Task: estimate the optB88-vdW//r2SCAN+rVV10 result for CF3C2H4SH adsorbed on amorphous HfO2 with 6.7 OH per nm² (1.19 nm² cell) (remark: not checked against measurements; one patch of a glass that a learned potential made).
Answer: adsorption energy of the intact molecule, negative when bound -1.17 eV

Task: estimate the r2SCAN+rVV10 result for aniline adsorbed on clean NiSi(010) facet (space group No. 62 in the Pnma setting, shortest lattice vector b) (1.13 nm² supercell) (remark: not checked against measurements; the slab has a lower form).
Answer: adsorption energy of the intact molecule, negative when bound -2.29 eV

Q: What does r2SCAN+rVV10 give for TiI4 adsorbed on a-Si3N4 with 4.3 NH2/nm² and 4.3 NH/nm² (1.16 nm² supercell) (remark: not checked against measurements; one patch of a glass that a learned potential made; the slab has a lower form)?
A: The adsorption energy of the intact molecule, negative when bound is -1.28 eV.

Task: estimate the HSE06-D3(BJ)//r2SCAN+rVV10 result for tricarbonyl(1,3-cyclohexadiene)ruthenium adsorbed on a full inhibitor layer of butylphosphonic acid (bound by BuPO3H2 + OH* → PC4H10O3* + H2O; 3.4 per nm²), less one molecule per cell, on a-SiO2 with an OH site density of 4.1 sites/nm² (1.45 nm² supercell) (remark: not checked against measurements; one patch of a glass that a learned potential made; the slab has a lower form).
Answer: adsorption energy of the intact molecule, negative when bound -0.86 eV

Q: What does optB88-vdW//r2SCAN+rVV10 give for MoF6 adsorbed on amorphous MoO3 with an OH density of 4.1 nm⁻², as a model of native Mo oxide (1.46 nm² supercell) (remark: not checked against measurements; one patch of a glass that a learned potential made)?
A: The adsorption energy of the intact molecule, negative when bound is -0.34 eV.

Q: What does optB88-vdW//r2SCAN+rVV10 give for tetrakis(dimethylamido)hafnium adsorbed on a full inhibitor layer of butylphosphonic acid (bound by BuPO3H2 → PC4H10O3* + ½ H2; 5.9 per nm²) on clean (110) facet of Mo (1.54 nm² supercell) (remark: not checked against measurements)?
A: The adsorption energy of the intact molecule, negative when bound is -0.74 eV.

Task: estimate the r2SCAN+rVV10 result for (cyclopentadienyl)trimethoxohafnium adsorbed on silicon (100) surface, 2×1 dimer reconstruction, with one hydrogen atom on each dimer atom (1.18 nm² supercell) (remark: not checked against measurements).
Answer: adsorption energy of the intact molecule, negative when bound -0.55 eV

Task: estimate the r2SCAN+rVV10 result for MoO2Cl2 adsorbed on a full inhibitor layer of bis(dimethylamino)dimethylsilane (bound by SiMe2(NMe2)2 → SiC6H17N2* + ½ H2; 1.9 per nm²) on bare Ru(0001) (1.57 nm² cell) (remark: not checked against measurements; it binds more strongly between the inhibitors; the adsorbed precursor is ionized, so this holds only at about one per cell).
Answer: adsorption energy of the intact molecule, negative when bound -1.11 eV

Task: estimate the rev-vdW-DF2//r2SCAN+rVV10 result for tetrakis(dimethylamido)hafnium adsorbed on a full inhibitor layer of ethanethiol (bound by EtSH → C2H5S* + ½ H2; 6.1 per nm²) on clean (110) facet of W (1.48 nm² supercell) (remark: not checked against measurements).
Answer: adsorption energy of the intact molecule, negative when bound -0.43 eV

Q: What does r2SCAN+rVV10 give for phenol adsorbed on clean (111) facet of Cu (0.88 nm² supercell)?
A: The adsorption energy of the intact molecule, negative when bound is -0.96 eV.

Q: What does optB88-vdW//r2SCAN+rVV10 give for bis(cyclopentadienyl)ruthenium adsorbed on a full inhibitor layer of butylphosphonic acid (bound by BuPO3H2 → PC4H10O3* + ½ H2; 5.6 per nm²), less one molecule per cell, on clean TiN(100) surface (1.78 nm² supercell) (remark: not checked against measurements)?
A: The adsorption energy of the intact molecule, negative when bound is -0.84 eV.

Q: What does rev-vdW-DF2//r2SCAN+rVV10 give for MoCl5 adsorbed on a full inhibitor layer of acetylacetone (enol) (bound by Hacac → C5H7O2* + H*; 2.6 per nm²) on clean C54-TiSi2(001) surface (1.57 nm² supercell) (remark: not checked against measurements; the adsorbed precursor is ionized, so this holds only at about one per cell; the slab has a lower form)?
A: The adsorption energy of the intact molecule, negative when bound is -1.80 eV.

Q: What does HSE06-D3(BJ)//r2SCAN+rVV10 give for MoCl5 adsorbed on a full inhibitor layer of aniline (bound by aniline + OH* → C6H6N* + H2O; 3.6 per nm²) on wurtzite CoO(0001) with 5.7 bridging OH per nm² (a model of cobalt's native oxide) (1.40 nm² cell) (remark: not checked against measurements; includes a rearrangement of the surface; it binds more strongly between the inhibitors; the adsorbed precursor is ionized, so this holds only at about one per cell)?
A: The adsorption energy of the intact molecule, negative when bound is -1.93 eV.

Q: What does HSE06-D3(BJ)//r2SCAN+rVV10 give for bis(tert-butylimido)bis(dimethylamido)molybdenum adsorbed on a full inhibitor layer of acetylacetone (enol) (bound by Hacac + OH* → C5H7O2* + H2O; 3.6 per nm²) on amorphous Al2O3 with 7.2 OH per nm² (1.11 nm² cell) (remark: not checked against measurements; crowded by its periodic images; one patch of a glass that a learned potential made; the slab has a lower form)?
A: The adsorption energy of the intact molecule, negative when bound is -0.84 eV.

Task: estimate the optB88-vdW//r2SCAN+rVV10 result for HfCl4 adsorbed on a full inhibitor layer of bis(dimethylamino)dimethylsilane (bound by SiMe2(NMe2)2 + H* → SiC4H12N* + C2H7N; 1.9 per nm²) on Ru(0001) surface covered by disordered RuO2 with 3.8 OH/nm² (Ru native-oxide model) (1.57 nm² supercell) (remark: not checked against measurements; its electronic state is in doubt; one patch of a glass that a learned potential made).
Answer: adsorption energy of the intact molecule, negative when bound -0.68 eV

Q: What does optB88-vdW//r2SCAN+rVV10 give for bis(cyclopentadienyl)dihydridomolybdenum adsorbed on a-TiO2 with an OH site density of 4.1 sites/nm² (1.46 nm² supercell) (remark: not checked against measurements; one patch of a glass that a learned potential made)?
A: The adsorption energy of the intact molecule, negative when bound is -1.51 eV.

Task: estimate the ωB97M-V//r2SCAN+rVV10 result for MoO2Cl2 adsorbed on a full inhibitor layer of (dimethylamino)trimethylsilane (bound by SiMe3(NMe2) + H* → SiC3H9* + C2H7N; 2.7 per nm²), less one molecule per cell, on amorphous WO3 with 4.1 × 10¹⁴ OH/cm² (model of W native oxide) (1.46 nm² supercell) (remark: not checked against measurements; one patch of a glass that a learned potential made).
Answer: adsorption energy of the intact molecule, negative when bound -0.81 eV

Task: estimate the ωB97M-V//r2SCAN+rVV10 result for MoO2Cl2 adsorbed on a full inhibitor layer of (dimethylamino)trimethylsilane (bound by SiMe3(NMe2) + H* → SiC3H9* + C2H7N; 3.4 per nm²), less one molecule per cell, on a-InGaZnO4 with an OH site density of 6.9 sites/nm² (1.16 nm² supercell) (remark: not checked against measurements; one patch of a glass that a learned potential made; the slab has a lower form).
Answer: adsorption energy of the intact molecule, negative when bound -1.39 eV